Calculated properties

| crystal | symmetry | system | functional | remark | dilatation ΔV/V [%] |
|---|---|---|---|---|---|
| InMoHf2 | #123 | under 6 GPa | r²SCAN | - | -4.140 |
| BiSb3S6 | #8 | under 1.5 GPa | rVV10 | - | -4.457 |
| AlB4P3As2 | R3m | at 3 GPa | r²SCAN | - | -2.172 |
| 2H delafossite copper aluminum oxide | - | under 4 GPa | r²SCAN | - | -2.078 |
| BaSbAsO6 | #149 | under 16 GPa | HSE | - | -11.40 |
| ZnPt3CaSr | #160 | under 20 GPa | r²SCAN | - | -12.05 |
| SnCaF6 | #149 | under 4 GPa | r²SCAN | - | -9.717 |
| Cu4Zn5 | #139 | under 4 GPa | r²SCAN | - | -2.869 |
| TiCoPtGa | I-4m2 | at 4 GPa | r²SCAN | - | -1.827 |
| ZnMgSSe | #160 | under 1.5 GPa | r²SCAN | - | -2.298 |
| Al4P2AsSb | #160 | under 8 GPa | r²SCAN | - | -8.467 |
| AuNi4 | #166 | under 8 GPa | r²SCAN | - | -3.773 |
| Cd3MgS2Se2 | #160 | under 1.5 GPa | r²SCAN | - | -2.541 |
| SbF3 | Ama2 | at 1 GPa | HSE06+D3 | doubtful: two programs disagree under rVV10 | -4.655 |
| RbKH2F4 | #97 | under 4 GPa | r²SCAN | - | -9.810 |
| Al3P2As | #156 | under 1 GPa | r²SCAN | - | -1.130 |
| Al2CS | #115 | under 3 GPa | r²SCAN | - | -2.301 |
| LaH2Br | #166 | under 3 GPa | HSE06+D3 | - | -8.129 |
| nitrogen (N) | #71 | under 4.5 GPa | r2SCAN+D3(BJ) | - | -28.67 |
| PdCo5 | #164 | under 10 GPa | r²SCAN | - | -4.284 |
| CuAlTe2 | I-42d | at 0.5 GPa | GGA-PBEsol | - | -0.840 |
| tetragonal diiron boride | - | under 4 GPa | r²SCAN | - | -1.588 |
| SnSi3 | #115 | under 2 GPa | r²SCAN | - | -2.394 |
| AlInN2 | #115 | under 1.5 GPa | GGA-PBEsol | - | -0.877 |
| NdCsS2 | #194 | under 2 GPa | GGA-PBEsol | - | -4.328 |
| Ga2Cu2ScY | #164 | under 3 GPa | r²SCAN | - | -2.956 |
| TiSi2C3 | #156 | under 15 GPa | r²SCAN | - | -6.338 |
| Zn4O3S | I-42m | at 8 GPa | r²SCAN | - | -5.453 |
| Al2Co3Nb | #123 | under 5 GPa | r²SCAN | - | -2.267 |
| AlBN2 | #160 | under 20 GPa | r²SCAN | - | -6.483 |
| In4NP2As | R3m | at 8 GPa | r²SCAN | - | -8.705 |
| SnGe4C | I-4m2 | at 1 GPa | r²SCAN | - | -1.227 |